monoclinic NbAg<sub>2</sub>O<sub>3</sub> (P2<sub>1</sub>/c)
functional: r2SCAN+rVV10
average volume per atom: 13.1 A^3/atom

Mg2MoO5 (P-1)
functional: r2SCAN+U
net magnetization: 0.00 μ_B/atom

CaIrO3-type CoNaF<sub>3</sub>
functional: r2SCAN+U
computed smallest valence-to-conduction band separation at the same k-point: 3.83 eV

ZnAl2Se4 (P-3m1)
functional: DFT (r2SCAN)
compression modulus: 50 GPa
experiment: ZnAl2Se4 (defect chalcopyrite, I-4): bulk modulus 43.7 GPa (second-order Birch-Murnaghan fit, high-pressure X-ray diffraction)

cubic strontium iodide (SrI<sub>2</sub>) (Fm-3m)
functional: hybrid DFT (HSE06)
computed smallest valence-to-conduction band separation at the same k-point: 4.06 eV
computed band gap including spin-orbit coupling: 4.02 eV

monoclinic Fe<sub>3</sub>PS<sub>6</sub> (Cm)
functional: r2SCAN+rVV10
average volume per atom: 21.0 A^3/atom

trigonal Fe<sub>7</sub>Nb<sub>4</sub>Si (P-3m1)
functional: r2SCAN+rVV10
enthalpy of formation: -0.19 eV per atom

trigonal Zr<sub>2</sub>CaCN<sub>2</sub> (P-3m1)
functional: DFT (r2SCAN)
shear modulus μ: 145 GPa
E: 347 GPa

orthorhombic Ga<sub>2</sub>Co<sub>3</sub>Mn<sub>3</sub> (Pmmm), (001)-oriented surface
functional: DFT (r2SCAN)
γ<sub>surf</sub>: 1.76 J/m2

monoclinic Ir<sub>3</sub>BSb (C2)
functional: r2SCAN+rVV10
average volume per atom: 14.7 A^3/atom

rhombohedral Hf<sub>3</sub>Al<sub>2</sub>N<sub>5</sub> (R3m)
functional: DFT (r2SCAN)
enthalpy of formation: -1.74 eV per atom

orthorhombic CoCs<sub>2</sub>Br<sub>4</sub> (Pnma), (011)-oriented surface
functional: r2SCAN+rVV10
γ<sub>surf</sub>: 0.22 J/m2

tetragonal Co<sub>6</sub>Fe<sub>5</sub>Si<sub>4</sub> (P-4m2)
functional: DFT (r2SCAN)
enthalpy of formation: -0.34 eV per atom

tetragonal Cu<sub>3</sub>LaO<sub>6</sub> (P4<sub>2</sub>/nmc)
functional: DFT (r2SCAN)
remark: the magnetic order is undecided
net magnetization: 0.10 μ_B/atom

Zn3(PO4)2 (Cmce)
functional: hybrid DFT (HSE06)
computed smallest valence-to-conduction band separation at the same k-point: 5.25 eV

rhombohedral cobalt tetrafluoride (CoF<sub>4</sub>) (R-3m)
functional: r2SCAN+U
average volume per atom: 14.6 A^3/atom

orthorhombic ScGeF<sub>7</sub> (Imma)
functional: r2SCAN+rVV10
computed smallest valence-to-conduction band separation at the same k-point: 6.48 eV

orthorhombic FeHfP (Pnma), (112)-oriented surface, nonmagnetic calculation
functional: DFT-PBEsol
γ<sub>surf</sub>: 2.39 J/m2

monoclinic Ti<sub>2</sub>MnNiN<sub>4</sub> (Pc)
functional: DFT (r2SCAN)
theoretical density: 5.72 g/cm³
cohesive energy: 5.59 eV per atom

ZrGe2 (Cmcm)
functional: DFT (r2SCAN)
compression modulus: 117 GPa

trigonal NbAuMnS<sub>4</sub> (P-3m1)
functional: r2SCAN+rVV10
remark: the magnetic order is undecided
net magnetization: 0.49 μ_B/atom

Cm6NiAs2 (P-62m)
functional: DFT (r2SCAN)
shear modulus μ: 32 GPa
E: 82 GPa

triclinic Al<sub>8</sub>Fe<sub>21</sub>O<sub>40</sub> (P1)
functional: r2SCAN+U
theoretical density: 4.64 g/cm³
decomposition energy ΔE<sub>d</sub> (compound minus competing phases): 61 meV atom⁻¹

tetragonal CuMnLaGe<sub>2</sub> (I-4m2)
functional: DFT (r2SCAN)
shear modulus μ: 58 GPa
E: 143 GPa

monoclinic PaCeCaO<sub>5</sub>F (Cm)
functional: DFT (r2SCAN)
average volume per atom: 13.3 A^3/atom

Cs2SbH (I4mm)
functional: r2SCAN+rVV10, harmonic
minimum optical phonon frequency at q = 0 (r2SCAN, imaginary given as negative): 52 1/cm
largest vibrational wavenumber at the Brillouin-zone centre (r2SCAN, LO shift omitted): 1760 1/cm
lowest cell-doubling phonon frequency (r2SCAN, negative if imaginary): 19 1/cm
r²SCAN minimum phonon frequency (negative if imaginary, otherwise set to 0): 0 1/cm
max. phonon freq. (r2SCAN): 1772 1/cm
avg. phonon freq. (DFT, r2SCAN): 235 1/cm

KLaSi (P-1)
functional: DFT (r2SCAN)
theoretical density: 2.76 g/cm³
decomposition energy ΔE<sub>d</sub> (compound minus competing phases): 42 meV atom⁻¹
cohesive energy: 3.65 eV per atom
electronic density of states at the Fermi level N(E<sub>F</sub>): 0.54 per eV per atom

MgSn5N4 (R-3m)
functional: r2SCAN+rVV10
enthalpy of formation: -0.09 eV per atom

monoclinic TiSrBaF<sub>6</sub> (P2/c)
functional: r2SCAN+U
enthalpy of formation: -3.87 eV per atom

SrBiNbO5 (P21/c)
functional: DFT (r2SCAN)
computed band gap: 3.28 eV

monoclinic MoFe<sub>2</sub>O<sub>6</sub> (Cm)
functional: r2SCAN+U
computed smallest valence-to-conduction band separation at the same k-point: 2.44 eV

trigonal SnYSrSb<sub>3</sub> (P3m1)
functional: DFT (r2SCAN)
enthalpy of formation: -0.83 eV per atom